First-principles data

tetragonal Ba$_2$Ca$_2$Sb$_2$O (I4/mmm) by SCAN -> magnetization M 0.00 μB per atom
trigonal YNi$_4$PSe$_4$ (P3) by r2SCAN+rVV10 (remark: the magnetic order is undecided) -> magnetization M 0.03 μB per atom